Relaxed structures from a DFT study of interstitial Ag near the interface of amorphous Al2O3 on amorphous InGaZn4O7

They can include metastable forms and reference structures, such as a clean host or a free molecule. Learned potentials proposed many of the starting structures, and made any amorphous part.

A periodic cell (AgAl104Ga22In22O310Zn88, charge +3), relaxed in HSE06:
547
Lattice="11 11 0 -11 11 0 0 0 25.5228" pbc="T T T"
Zn 3.548 4.362 0.026
Al -7.381 12.339 0.003
Al 3.626 12.351 0.034
Zn 3.577 15.392 0.045
Zn 0.559 1.343 0.156
O -2.444 7.751 0.165
Zn 0.564 12.348 0.175
O -5.503 14.847 0.157
O 5.527 14.903 0.167
O -2.428 18.76 0.181
Al -0.315 4.573 0.316
Al -0.305 15.594 0.347
Zn 2.25 17.959 0.343
Zn 2.237 6.976 0.372
Zn -0.489 7.897 0.412
Zn -5.906 8.633 0.365
Zn 5.1 8.651 0.389
Zn -0.471 18.901 0.428
Ga -4.354 11.49 0.49
Ga 6.655 11.502 0.5
O -3.998 9.722 0.567
O 7.009 9.731 0.573
In -3.43 5.824 0.657
In -3.406 16.833 0.67
O -7.797 8.83 0.759
O 3.207 8.844 0.772
O 2.997 5.598 1.407
O -4.978 7.198 1.419
O 6.027 7.208 1.426
Zn -2.377 13.304 1.388
Zn 8.623 13.313 1.395
O 3.001 16.611 1.427
O -7.058 12.867 1.662
O 3.97 12.867 1.691
O -0.561 1.56 1.801
O -0.563 12.572 1.818
O -3.225 14.987 2.044
O -3.225 3.997 2.056
O -0.132 4.461 2.102
O 0.88 7.596 2.087
In -3.252 8.45 2.103
In 7.756 8.455 2.114
O -4.124 12.36 2.091
O 6.88 12.378 2.096
O -0.134 15.49 2.132
O 0.878 18.596 2.085
In -5.274 14.183 2.231
Zn 4.463 6.521 2.35
In 5.727 14.209 2.254
Zn 4.469 17.525 2.369
Zn 1.357 5.686 2.543
O -2.304 6.607 2.562
Zn -8.624 8.887 2.594
Zn 2.366 8.903 2.592
Zn 1.376 16.702 2.574
O -2.32 17.595 2.567
Zn 10.704 10.898 2.75
Zn -0.31 10.904 2.752
O -1.464 9.363 2.94
O -1.452 20.355 2.95
O -9.317 10.684 3.011
O 1.68 10.697 3.024
Ga -7.937 11.961 3.016
Ga 3.072 11.971 3.04
Zn 0.339 2.785 3.141
Zn 0.346 13.795 3.159
O -6.116 15.864 3.262
O 4.883 15.886 3.308
Zn -0.522 7.683 3.505
Zn -0.503 18.684 3.507
In -2.057 4.828 3.628
O -7.198 7.91 3.617
O 3.804 7.92 3.595
O -4.038 9.572 3.637
O 6.978 9.605 3.628
In -2.036 15.811 3.617
O 2.182 2.435 3.794
O -6.593 11.006 3.809
O 4.409 11.009 3.842
Zn -4.677 11.626 3.826
Zn 6.324 11.663 3.841
O 2.189 13.444 3.802
O -5.472 13.529 4.343
O 5.54 13.55 4.347
O 1.962 5.454 4.418
Zn -5.717 8.948 4.43
Zn 5.287 8.98 4.379
O 1.958 16.462 4.454
In 3.463 3.858 4.58
Ga -2.351 10.001 4.588
Ga 8.665 10.017 4.591
In 3.453 14.865 4.62
O -0.787 3.392 4.684
O -0.771 14.409 4.694
Zn -5.238 5.737 4.83
O 0.93 8.406 4.843
O -0.724 11.165 4.765
O 10.299 11.168 4.759
Zn -5.198 16.69 4.764
O 0.958 19.395 4.832
O -1.029 6.314 5.026
Zn 2.596 7.302 5.02
Zn 1.062 10.367 5.05
O -1.033 17.334 5.031
Zn -9.924 10.353 5.063
Zn 2.631 18.297 5.077
O -3.414 5.021 5.272
O -3.332 11.412 5.349
O 7.701 11.455 5.322
O -3.396 15.99 5.262
O 6.38 7.353 5.468
O -4.636 7.377 5.569
In 0.393 4.841 5.716
Zn -6.722 11.506 5.68
Zn 4.263 11.455 5.729
O -2.066 8.635 5.798
In 0.387 15.846 5.752
O -2.07 19.657 5.822
Zn -1.574 1.582 5.873
Ga -2.86 6.861 5.904
Zn -1.577 12.529 5.929
Ga -2.849 17.859 5.866
O -6.344 15.647 6.033
In -4.539 14.208 6.148
O 4.642 15.651 6.08
O -5.965 9.737 6.196
O 5.136 9.726 6.189
O -8.585 11.236 6.165
O 2.39 11.218 6.181
In 6.443 14.243 6.16
In -0.214 18.968 6.543
In -0.229 7.969 6.565
O 1.803 3.602 6.675
O 1.794 14.59 6.688
O 3.229 7.716 6.799
Zn 1.52 1.687 6.944
Zn -4.381 10.78 6.886
Zn 6.663 10.828 6.869
O 3.254 18.687 6.862
Zn 5.248 8.017 7.05
O -5.615 12.451 7.004
O 5.374 12.475 6.991
Zn 1.507 12.665 7.019
O -2.805 13.452 7.132
O 8.195 13.47 7.128
Zn -5.664 8.119 7.221
O 0.561 6.167 7.405
Zn -8.168 9.589 7.353
Zn 2.759 9.592 7.391
O 0.53 17.188 7.447
O 0.814 20.403 7.543
O -0.281 1.487 7.563
O 0.779 9.373 7.627
O -0.298 12.447 7.609
O -2.276 6.883 7.736
O -2.316 17.864 7.712
Zn 4.681 5.094 7.91
Zn 4.673 16.139 7.965
Zn 2.301 6.808 8.208
O -4.762 15.013 8.167
O 6.251 15.056 8.185
Zn 2.289 17.839 8.277
O 5.625 6.752 8.432
O -4.226 9.64 8.435
Zn -1.287 2.864 8.504
Ga 1.971 3.838 8.519
O -5.394 6.763 8.548
O 6.946 9.902 8.511
Zn -6.771 12.175 8.536
Zn 4.233 12.25 8.539
Zn -1.302 13.854 8.534
Ga 1.964 14.861 8.53
Zn 0.08 21.837 8.541
Zn 0.032 10.812 8.652
Zn -3.681 16.59 8.733
Zn -3.683 5.632 8.801
O 3.826 10.357 8.844
Zn -4.015 13.332 8.77
Zn 7.006 13.372 8.751
Zn -0.741 5.73 8.926
O -7.146 10.291 8.879
O -8.417 13.141 8.908
O 2.555 13.149 8.916
In 8.317 8.491 9.04
Zn -0.774 16.74 8.986
O 3.137 5.125 9.088
In -2.667 8.501 9.12
O 3.104 16.156 9.127
O -2.192 4.457 9.321
O -2.226 15.458 9.34
O 0.387 15.038 9.417
O 0.425 4.027 9.453
O -1.476 10.083 9.723
O 9.564 10.078 9.654
O 2.413 7.695 9.866
O -5.339 12.381 9.915
O 5.701 12.452 9.901
O 2.259 18.753 9.937
Zn 5.686 10.322 9.997
Zn -5.27 10.238 10.071
O -2.445 13.012 10.061
O 8.62 13.024 10.082
O -9.798 10.998 10.196
O -0.522 7.075 10.299
Zn 5.537 7.258 10.277
O 1.156 10.972 10.284
O -3.438 7.082 10.42
Zn -5.439 7.277 10.406
O -3.488 18.138 10.38
O -0.66 18.125 10.382
In -8.123 9.614 10.61
In 2.811 9.648 10.563
Ga 8.501 11.295 10.619
Ga -2.407 11.345 10.818
Ga 1.113 7.261 11.047
O 4.755 8.877 11.019
In -8.835 12.717 10.964
In 2.165 12.702 10.984
Ga -2.552 3.688 11.053
Zn 3.521 5.114 11.109
Ga -2.59 14.635 11.085
Ga 1.003 18.259 11.143
O -6.239 8.848 11.22
Zn 3.455 16.127 11.219
Zn -0.131 21.05 11.228
O -4.418 14.841 11.333
Zn 0.395 4.374 11.407
O -3.821 10.399 11.375
O 7.135 10.409 11.353
Ga -5.61 13.421 11.381
Ga 5.43 13.495 11.376
O 6.656 14.887 11.383
Zn 0.414 15.375 11.375
Zn -0.183 9.939 11.452
O 3.735 14.203 11.52
O -7.293 14.202 11.556
Zn -1.999 6.935 11.74
O 3.536 11.31 11.743
O -7.578 11.283 11.806
O -1.399 15.854 11.828
Zn -2.144 17.887 11.752
O -1.403 4.91 11.86
O -6.065 6.156 11.949
O 4.933 6.196 11.916
O 0.627 2.558 12.114
O 1.753 5.757 12.058
O 1.266 8.765 12.08
O 1.682 16.769 12.074
O 0.945 19.802 12.124
O 9.596 11.174 12.191
O -1.197 11.395 12.184
O 0.732 13.638 12.154
Zn 4.739 8.066 12.691
O -1.592 8.63 12.658
Zn -4.599 16.202 12.737
Zn -4.55 5.316 12.769
O -2.563 13.581 12.892
Ga -0.856 1.751 12.996
O -2.454 2.669 12.981
Zn -6.28 7.875 12.974
Zn -3.256 9.594 13.026
Zn 7.96 9.995 13.009
O -5.442 12.575 13.119
O 5.692 12.624 13.109
Ga -0.817 12.955 13.115
Al 4.152 11.584 13.339
Al -6.969 11.523 13.412
O -2.033 19.389 13.353
O -3.044 17.086 13.508
O -3.004 6.214 13.632
Zn -0.04 8.533 13.748
Zn -1.566 4.999 13.815
Zn -1.327 16.216 13.76
Zn -0.102 19.572 13.772
Al 2.055 6.063 13.876
O 2.978 18.571 13.855
O 3.237 7.497 14.031
Zn -6.767 14.223 13.999
Al 2.013 17.082 14.033
O -4.651 8.367 14.084
Ga -3.913 13.267 14.088
Ga 7.125 13.435 14.141
Zn 1.568 13.707 14.132
Zn 4.313 14.29 14.052
Zn 1.42 2.699 14.197
O 6.173 8.275 14.152
O -7.948 12.693 14.189
O 3.201 12.691 14.197
O 2.73 15.444 14.228
O 2.777 4.517 14.349
O 4.231 10.042 14.269
O -4.862 14.95 14.311
O 6.204 15.072 14.333
O 0.211 17.656 14.281
O 0.509 6.769 14.402
O -6.806 10.012 14.357
O -0.444 14.732 14.411
O 0.03 1.249 14.454
O -0.226 3.948 14.487
O 0.175 12.297 14.452
O -3.804 10.708 14.599
Al -3.127 18.477 14.626
O 1.198 9.698 14.734
O 7.183 10.562 14.693
O 1.2 20.655 14.841
Al -8.182 8.938 14.95
Al 2.809 9.078 14.902
Al -3.433 7.346 14.972
Ag 4.996 6.967 15.081
Al -5.221 9.793 15.25
Al 5.694 9.857 15.356
Al -10.69 10.993 15.586
Al 0.35 11.027 15.553
O -1.993 7.904 15.819
O -3.22 12.901 15.792
O 7.792 12.86 15.796
O -4.359 17.373 15.842
O 9.673 10.341 15.968
O -1.288 10.456 15.983
Al -2.886 11.185 16.008
Al 8.11 11.155 16.05
Al -5.018 15.53 16.042
Al 5.917 15.811 16.048
O 4.358 16.685 16.001
O 1.89 17.022 15.995
O -2.066 18.694 16.031
O 4.603 14.243 16.136
Al -0.197 14.742 16.12
Al 2.994 15.423 16.142
Al 0.268 17.68 16.1
Al -0.178 3.879 16.208
Al 2.938 4.329 16.239
O 4.417 5.542 16.239
O -4.219 6.42 16.211
Al 0.413 6.707 16.187
O -6.425 14.18 16.157
O 1.508 3.217 16.334
O 1.528 14.238 16.256
O 2.008 5.982 16.36
O 3.177 8.682 16.53
O -7.84 8.429 16.586
O -5.674 11.175 16.568
O 5.322 11.199 16.59
O -0.8 5.519 16.699
O -4.639 8.929 16.689
O -0.773 16.388 16.661
O 6.172 8.867 16.767
O -3.548 4.208 16.927
O -3.497 15.236 16.933
Al -1.247 8.971 16.962
O 0.973 11.509 17.04
Al -1.292 19.904 17.016
O 0.388 8.254 17.073
O -10.16 11.55 17.081
Al 4.851 12.827 17.14
O 0.33 19.18 17.071
Al -6.167 12.757 17.176
O -1.15 2.957 17.258
O -1.141 13.882 17.264
Al 3.499 17.483 17.391
Al 1.645 12.983 17.531
Al -2.999 13.549 17.527
Al 7.98 13.597 17.519
Al 1.591 1.964 17.618
Al -2.397 5.393 17.58
Al -2.29 16.351 17.605
Al 3.402 6.262 17.686
O -3.271 11.03 17.747
Al -4.589 7.468 17.775
Al 1.987 8.756 17.817
O 7.705 10.929 17.761
Al 1.921 19.649 17.845
O 3.082 15.714 17.926
Al 6.381 7.551 17.969
Al -4.914 10.247 17.981
Al 6.036 10.272 18.047
O -7.731 12.509 17.978
O 3.308 12.551 17.964
O 3.15 4.542 18.084
O -4.815 13.431 18.181
O 6.192 13.387 18.206
O -5.987 6.568 18.421
O 5.004 6.565 18.514
O -3.252 17.559 18.456
O -3.225 6.613 18.56
O 2.404 18.179 18.617
O 2.441 7.296 18.677
O -1.508 9.437 18.661
O -1.509 20.425 18.693
O -8.79 10.033 18.849
O 2.242 10.078 18.907
O 1.101 13.922 18.917
O 1.071 2.911 19.003
O 8.8 12.873 19.038
Al -0.823 3.075 19.135
O -1.861 4.572 19.131
O -5.042 8.828 19.067
O -2.21 12.908 19.097
Al -0.773 14.049 19.133
O 6.009 8.852 19.181
Al -2.051 11.14 19.248
O -1.803 15.575 19.152
Al 8.939 11.123 19.257
O -5.88 11.182 19.319
Al -7.655 11.313 19.285
Al 3.335 11.402 19.315
O 5.095 11.167 19.368
Al 2.52 15.177 19.48
Al 2.517 4.108 19.685
Al -5.23 14.086 19.748
Al 5.74 14.102 19.744
O -4.558 4.7 20.047
O 1.123 5.332 20.057
Al -5.819 5.934 20.059
Al -1.001 8.52 20.067
O 3.94 14.09 20.106
O -4.534 15.694 20.081
O 1.139 16.267 20.074
Al -1.003 19.508 20.092
Al -2.849 5.649 20.166
Al 5.191 5.913 20.16
O 0.722 8.438 20.19
O -7.011 14.039 20.19
Al -2.838 16.598 20.186
O 0.72 19.391 20.155
O -0.33 11.26 20.264
O 10.674 11.255 20.278
Al 2.035 17.938 20.331
Al 1.966 7.013 20.368
Al -9.823 10.13 20.444
O -1.797 18.045 20.44
O -1.662 7.003 20.463
Al 1.177 10.173 20.453
Al -5.958 8.624 20.566
Al 5.03 8.641 20.644
O -3.225 10.784 20.557
O 7.764 10.819 20.579
O 3.568 16.567 20.624
O 3.572 5.534 20.662
O -8.541 11.39 20.806
O 2.427 11.47 20.835
Al -4.863 11.321 20.876
Al 6.122 11.362 20.934
O -0.523 3.054 20.967
O -7.688 8.318 20.963
O 3.312 8.324 21.017
O -0.442 14.006 20.955
O -5.137 7.147 21.173
O 5.856 7.149 21.232
O -4.998 13.057 21.163
O 5.899 13.087 21.173
Al 0.488 4.428 21.412
Al 0.6 15.333 21.436
O -5.703 9.972 21.644
Al -0.255 1.445 21.669
O -1.474 9.187 21.653
O 5.284 9.999 21.691
Al -0.243 12.409 21.696
O -1.476 20.187 21.666
Al -6.615 13.576 21.895
Al 4.229 13.642 21.866
O 2.111 3.809 21.971
O -2.653 5.574 22.022
O -2.594 16.53 22.033
O 2.22 14.74 22.054
O 1.841 17.62 22.131
O 1.825 6.645 22.151
Al -1.968 7.314 22.188
Al -2.586 10.474 22.234
Al 8.425 10.498 22.244
Al -1.992 18.291 22.199
O -10.045 10.058 22.369
O 0.927 10.117 22.382
Al 3.26 5.32 22.515
O -1.765 12.12 22.525
O 9.247 12.133 22.539
Al 3.294 16.334 22.509
Al -8.64 11.305 22.588
Al 2.342 11.34 22.624
Al -8.021 8.059 22.736
Al 2.98 8.054 22.78
O -7.005 12.112 22.773
O 3.96 12.154 22.801
O -6.281 15.061 22.832
O 4.715 15.09 22.821
O 1.087 1.617 22.903
O -0.259 4.862 22.96
O 7.628 7.913 23.038
O -3.369 7.953 22.992
O -4.16 11.304 22.98
O 6.839 11.336 22.979
O 1.058 12.634 22.976
O -0.189 15.784 22.971
O -6.779 6.826 23.146
Al -5.016 7.212 23.07
Al 5.968 7.208 23.132
O 4.205 6.801 23.181
Al -2.078 4.613 23.345
O -0.567 7.508 23.286
O -0.563 18.473 23.251
Al -0.385 9.319 23.388
Al -5.925 10.534 23.382
Al 5.054 10.566 23.408
O -3.438 14.377 23.406
O 7.549 14.391 23.394
Al -2.02 15.565 23.354
Al -0.381 20.291 23.371
O -7.735 9.828 23.473
O 3.247 9.843 23.497
Al -3.104 12.651 23.537
Al 7.9 12.676 23.542
Al 0.826 17.348 23.647
Al 1.636 3.259 23.725
Al 0.804 6.357 23.66
Al 1.648 14.282 23.79
O -2.035 9.947 23.903
O 8.966 9.941 23.901
Al -4.95 15.207 24.022
Al 6.041 15.225 24
O 2.258 5.063 24.066
O -5.244 8.858 24.083
O 5.747 8.864 24.098
O 2.288 16.096 24.087
O -4.448 5.882 24.202
O 1.93 7.864 24.231
O -4.466 16.867 24.242
O 1.938 18.86 24.201
Al -3.302 8.885 24.549
Al 7.707 8.887 24.564
O -7.992 13.719 24.711
O 3.02 13.743 24.771
Al -8.88 9.558 24.987
Al 2.118 9.573 25.011
O 0.382 3.161 25.054
O -1.934 4.739 25.126
O 0.299 9.54 25.097
O -5.95 11.394 25.075
O 5.053 11.405 25.092
O 0.407 14.179 25.121
O -1.914 15.74 25.129
O 0.3 20.522 25.078
O -2.988 12.465 25.259
O 8.015 12.479 25.261
O 0.345 6.144 25.424
O 0.351 17.154 25.416
O -8.827 11.313 25.461
O 2.181 11.324 25.496
